DFT results

beta-Ga$_2$O$_3$ (C2/m) containing 1.6×10²¹ hydrogen atoms per cubic centimeter in place of 2.78% of its oxygen atoms, charge-neutral periodic doping, site bonded to 3 gallium atoms (1 tetrahedral), cell fixed to the undoped r2SCAN lattice, dopant site symmetry m, no spin-orbit interaction by HSE06 on r2SCAN geometries (remark: not checked against measurements; another form is close in energy, and other methods may prefer it) → Fermi level relative to the conduction band minimum in the rigid-band model of the undoped host with the same number of electrons 1.371 eV, Fermi-level DOS of the undoped crystal in the rigid-band approximation (RBA) at the same electron density n 2.2e+21 per eV per cm³
monoclinic hafnium oxide in P2$_1$/c, Hf$_\text{i}$, charge +1, spin 1/2, about C1 symmetry, nucleus: Hf with 7 O at 2.11 to 2.26 Å and 1 Hf at 2.72 Å, 2.72 Å from the atom with the most spin by HSE06 hybrid DFT (remark: hardly checked against measurements for such a metal; the orbital term is left out, and may be large; the isotropic part lacks core polarization) → smallest-magnitude principal value of the ¹⁷⁷Hf hyperfine tensor 65.5 MHz, principal component of A(¹⁷⁷Hf) with the second-largest magnitude 74.5 MHz, hafnium-177 hyperfine interaction tensor eigenvalue farthest from zero 108 MHz
amorphous SiO2 with 4.1 Si-CH3 per nm², etch step (*O)3Si(CH3) + HF(g) + HF(g) → (*O)2SiF(CH3) + *OH + HF(g) (HF breaking the Si-O back bond, with a second HF as the proton's relay), at the Si that starts bonded to O at 1.61, O at 1.64, O at 1.66 and C at 1.84 Å, whose 1.66 Å bond breaks, 1.45 nm² cell by r2SCAN+rVV10 (remark: not checked against measurements; a better way to the gas may need less; may include the release of crowding strain; one patch of a glass that a learned potential made; one site of one small amorphous model) → E$_{des}$ of the gaseous product 0.40 eV
O-site N dopant in amorphous InGaZnO (In/Ga/Zn = 2/1/1), O site with original O–In bond lengths of 2.10, 2.17, 2.19 and 2.38 Å, E$_F$ at the CBM, referenced to ½N$_2$ and ½O$_2$ by HSE06 (relaxed in HSE06) (remark: a learned potential made the glass; not checked against measurements, and a related check on crystals missed; one site in one model) → charged-state formation energy (q = 0) 4.70 eV, charged-state formation energy (q = -1) 3.56 eV